{"compound": "amorphous InGaZnO₄ with a low mass density of 4.75 g cm⁻³", "system": "In atom (neighbours O at 2.11, 2.12, 2.14, 2.14 and 2.36 Å; nearest metal Ga at 3.03 Å; 5.39 Å from the defect) at an O vacancy holding one H (charge 0; as H on metal; the missing O was bonded to 1 In, 1 Ga and 1 Zn; nearest metals Zn at 1.7 Å, Ga at 1.9 Å, In at 2.8 Å, Ga at 3.2 Å and Zn at 3.7 Å)", "method": "LAK on r2SCAN geometries", "remark": "not checked against measurements; a learned potential made the glass; it may ionize in a larger cell; the isotropic part lacks core polarization; this form is never the stable one in HSE06", "isotropic ¹¹⁵In hyperfine coupling [MHz]": 330, "principal ¹¹⁵In hyperfine value (smallest in size) [MHz]": 324, "principal ¹¹⁵In hyperfine value (middle in size) [MHz]": 324, "principal ¹¹⁵In hyperfine value (largest in size) [MHz]": 343}